Simulation summary

At the hybrid DFT (HSE06) level, the (11-20) surface of BaAgZn2 (R-3m) (9.0 Å film) (remark: doubtful: it includes the strain energy of another functional's geometry) shows a surface energy γ of 0.62 J/m².
According to PET-MAD-S 1.6 (machine-learned potential), the ZrScGe$_4$(010) surface (Amm2) (5.7 Å thick film) has a surface energy γ of 1.69 J/m².
At the BEEF-vdW level, the Heusler GaNi$_2$Zr(110) surface (Fm$\bar{3}$m) (8.5 Å thick film) shows a surface energy γ of 1.62 J/m².
According to hybrid DFT (HSE06), the Al$_4$ZnIr$_5$(110) surface (P4/mmm) (8.4 Å thick film) (remark: doubtful: it includes the strain energy of another functional's geometry) has a surface energy γ of 2.47 J/m².